Simulation summary

r2SCAN predicts that CoNiRhIr (R3m) has a ρλ along the worst axis of 25.7 ×10⁻¹⁶ Ω m². r2SCAN gives Pb3GeO5 (P21) a nearest-neighbour Ge–O distance of 1.75 angstrom and a nearest-neighbour Pb–O distance of 2.20 angstrom. r2SCAN gives Ti2PdSi2 (No. 127) a G of 103 GPa, a tensile modulus of 256 GPa, a negative ratio of transverse to axial strain of 0.25, a density ρ of 5.83 g/cm3, an inverse volume compressibility of 167 GPa and a universal anisotropy factor AU of 0.31. r2SCAN gives Sc2Ni4Pd2B (No. 123) a L* value of 82, a CIELAB a* of -3, a b* value of 8 and a CIELAB chroma of 9. HSE06 gives MnC2O4·2H2O (C2/c) a theoretical minimum vertical gap between the valence and conduction bands of 3.82 eV. r2SCAN gives WCuAl2 (No. 65) a G of 72.1 GPa, a tensile modulus of 189 GPa, a negative ratio of transverse to axial strain of 0.31, a density ρ of 8.71 g/cm3, an inverse volume compressibility of 168 GPa and a universal anisotropy factor AU of 2.8. r2SCAN gives langasite-type Sr3Al3TaSi2O14 a band gap pressure coefficient of 34.9 meV/GPa, a theoretical band gap volume deformation potential of -3.76 eV and an inverse volume compressibility of 108 GPa. r2SCAN gives Na3Bi2MnS6 (No. 12) a V/N of 22.2 A^3/atom. r2SCAN predicts that Sr2NiPd2 (No. 71) has a nearest-neighbour Ni–Pd distance of 2.57 angstrom and a nearest-neighbour Sr–Pd distance of 3.12 angstrom. r2SCAN+rVV10 gives Ba2ZnAs2 (No. 72) a 44 component of the elastic stiffness tensor in Voigt notation of 14.2 GPa, a 55 component of the elastic stiffness tensor in Voigt notation of 21.0 GPa and a 66 component of the elastic stiffness tensor in Voigt notation of 19.0 GPa. HSE06 predicts that Tl2Cd3F8 (No. 12) has a theoretical band gap Eg of 4.31 eV. r2SCAN+rVV10 predicts that HfCl2F2 (P2/c) has an electron effective mass me* at 13° to [101] of 1.6 m₀, an electron effective mass me* at 9° to [10−1] of 3.8 m₀ and an electron effective mass along [010] of 4.3 m₀.